Simulation summary

## monoclinic HfO2 (P21/c), Sc on Hf's site next to interstitial Cu, charge -1, spin 1/2, about C1 symmetry, nucleus: Cu with 3 O at 1.94 to 2.27 Å, 1 Sc at 2.58 Å and 3 Hf at 2.58 to 2.75 Å, part of the defect and with the most spin
DD-PBE0 on HSE06 geometries results
remark: transition-metal guests' couplings missed their lab check; this charge is never the stable one
isotropic ⁶³Cu hyperfine coupling a: 1939 MHz
axial ⁶³Cu hyperfine coupling b (A∥ = a + 2b): 45.1 MHz

## corundum (aluminum(III) oxide), Ga–Cu defect pair (Ga_Al–Cu_i), charge +3, spin 1, about C1 symmetry, nucleus: Cu with 6 O at 1.90 to 1.92 Å and 1 Al at 2.28 Å, part of the defect and with the most spin
HSE06 results
remark: transition-metal guests' couplings missed their lab check; much of the isotropic part may be the PAW potential's error; the orbital term is left out, and may be large
isotropic ⁶³Cu hyperfine coupling a: -294 MHz